WSSe (P3m1)
functional: GFN1-xTB (tight binding)
remark: doubtful: it relaxed to a cell whose proportions differ from the given one's by over 8%
atomic volume: 17.9 Å^3/atom